Simulation summary

* La2ZnPtO6 (space group R-3), neutral La vacancy, 30-atom cell: DFT-PBEsol (remark: doubtful: the moment doesn't fit the electron count, so bands are partly filled on this k-mesh) total magnetic moment per cell 2.486 Bohr magnetons, highest spin moment of any atom 0.481 Bohr magnetons
* Ga₇P₃As₄ (space group Imm2, No. 44), neutral V_As defect (site 1 of 4), simulation box of 28 atoms: TM (remark: doubtful) total magnetic moment per cell 0.464 Bohr magnetons, highest spin moment of any atom 0.059 Bohr magnetons
* ScInS₂ (space group R3̄m, No. 166), Pb_In defect, on 1 of 7 sublattice sites: SCAN0 (remark: doubtful) total magnetic moment per cell 0.250 Bohr magnetons, highest spin moment of any atom 0.061 Bohr magnetons
* double perovskite Ba₂MgUO₆, neutral Mg_U defect, simulation box of 40 atoms: DFT-r2SCAN total magnetic moment per cell 0.001 Bohr magnetons, highest spin moment of any atom 0.000 Bohr magnetons
* PbBiO2F (space group P21/m), In substituting for Pb, 1 in 6: DFT (LDA) total magnetic moment per cell 1 Bohr magnetons, highest spin moment of any atom 0.462 Bohr magnetons
* MnFeGe (space group P31m, No. 157), Pb_Ge defect (next to 6 Fe and 3 Mn), on 1 of 9 sublattice sites: DFT-PBEsol (remark: doubtful) total magnetic moment per cell 41.61 Bohr magnetons
* VBr₂ (space group P3̄m1, No. 164), neutral Heᵢ defect, simulation box of 27 atoms: r2SCAN+D3(BJ) (remark: not the ground state) total magnetic moment per cell 27 Bohr magnetons, highest spin moment of any atom 2.722 Bohr magnetons
* AlSCl, neutral Cl_S defect in a sheet, simulation box of 36 atoms: DFT-PBEsol (remark: doubtful) total magnetic moment per cell 0.500 Bohr magnetons, highest spin moment of any atom 0.010 Bohr magnetons
* H₂Cu₃O₂F₄ (space group P2₁/c, No. 14), N_O defect, on 1 of 8 sublattice sites: r2SCAN+rVV10 (remark: not the ground state) total magnetic moment per cell 11 Bohr magnetons, highest spin moment of any atom 0.762 Bohr magnetons
* In₈PAs₆Sb (space group Fmm2, No. 42), neutral P_In defect (next to 4 As), simulation box of 32 atoms: DFT-r2SCAN total magnetic moment per cell 0.000 Bohr magnetons, highest spin moment of any atom 0.000 Bohr magnetons
* InSiTe₃ (space group P3̄1m, No. 162), Re_Si defect, 16.7% Re-doped: TPSSh total magnetic moment per cell 1 Bohr magnetons, highest spin moment of any atom 0.713 Bohr magnetons
* GaAl₂BAs₄ (space group Pmm2, No. 25), neutral As_Al defect, simulation box of 64 atoms: B3PW91 total magnetic moment per cell 0.000 Bohr magnetons, highest spin moment of any atom 0.000 Bohr magnetons
* HfGeO4 (space group I41/a), Mn substituting for Hf, 1 in 4: DFT-r2SCAN total magnetic moment per cell 3 Bohr magnetons, highest spin moment of any atom 2.803 Bohr magnetons
* GdNi₂O₄ (space group I4₁/a, No. 88), neutral V_O defect, simulation box of 28 atoms: HISS total magnetic moment per cell 30 Bohr magnetons, highest spin moment of any atom 6.941 Bohr magnetons
* wolframite-type GaTaO₄ (space group P2/c, No. 13), Lu_Ta defect, on 1 of 8 sublattice sites: DFT-HSE06 (remark: doubtful: two programs disagree under PBEsol) total magnetic moment per cell 2 Bohr magnetons
* FeTeO₃F (space group P2₁/c, No. 14), neutral V_O defect (site 1 of 3), simulation box of 48 atoms: r2SCAN+rVV10 (remark: not the ground state) total magnetic moment per cell 38 Bohr magnetons, highest spin moment of any atom 4.062 Bohr magnetons
* FeGe5N6O3 (space group P1), far pair: DFT-r2SCAN total magnetic moment per cell 8 Bohr magnetons, highest spin moment of any atom 3.104 Bohr magnetons, defect–defect interaction energy (negative if attractive) -0.072 eV
* AlSeO₄F (space group P1̄, No. 2), neutral Al_Se defect, simulation box of 28 atoms: DFT-r2SCAN total magnetic moment per cell 3 Bohr magnetons, highest spin moment of any atom 0.636 Bohr magnetons
* BaSiP2O8 (space group C2/m), Sn substituting for P, 1 in 8: DFT-r2SCAN total magnetic moment per cell 1 Bohr magnetons, highest spin moment of any atom 0.581 Bohr magnetons
* Ru₇Co₃ (space group P6̄m2, No. 187), Mn_Co defect (site 1 of 2), 16.7% Mn-doped: GAM (remark: doubtful) total magnetic moment per cell 10.52 Bohr magnetons
* chalcopyrite CuAlS₂, Fe_Cu defect, on 1 of 8 sublattice sites: SCAN+rVV10 total magnetic moment per cell 3 Bohr magnetons, highest spin moment of any atom 2.659 Bohr magnetons
* tetragonal BaO2 (space group I4/mmm), Si substituting for O, 1 in 16: TM total magnetic moment per cell 2 Bohr magnetons, highest spin moment of any atom 0.391 Bohr magnetons
* ZrBr₂I₂ (space group P1̄, No. 2), Ta_Zr defect, on 1 of 6 sublattice sites: rVV10 (remark: doubtful: it relaxed to a cell whose proportions differ from the given one's by over 8%) total magnetic moment per cell 1 Bohr magnetons, highest spin moment of any atom 0.575 Bohr magnetons
* Ba₄PdP₂ (space group I4̄2d, No. 122), Ir_Pd defect, on 1 of 4 sublattice sites: DFT-PBEsol (remark: doubtful) total magnetic moment per cell 0.466 Bohr magnetons, highest spin moment of any atom 0.044 Bohr magnetons